Calculated properties

- BN (F-43m), Sn on B's site: r2SCAN meta-GGA (remark: this charge state isn't settled) distance from the Sn atom to its nearest neighbour, N (charge 0) 1.90 Å, displacement of the Sn atom from the lattice site (charge 0) 0.13 Å
- orthorhombic Ta₃N₅ (Cmcm, #63), Sn incorporated on the Ta sublattice (Sn_{Ta}), 8f Wyckoff site, 6 N neighbours, mean distance 2.09 Å: DD-RSH-CAM distance from the Sn atom to its nearest neighbour, N (charge +3) 2.03 Å, displacement of the Sn atom from the lattice site (charge +3) 0.52 Å, distance from the Sn atom to its nearest neighbour, N (charge -1) 2.03 Å, displacement of the Sn atom from the lattice site (charge -1) 0.06 Å
- α-Si₃N₄ (P31c, #159), Sn incorporated on the Si sublattice (Sn_{Si}), Wyckoff position 6c, coordinated by 4 N at an average distance of 1.74 Å: HSE06 hybrid DFT distance from the Sn atom to its nearest neighbour, N (charge 0) 1.95 Å, displacement of the Sn atom from the lattice site (charge 0) 0.10 Å, distance from the Sn atom to its nearest neighbour, N (charge -2) 2.16 Å, displacement of the Sn atom from the lattice site (charge -2) 1.84 Å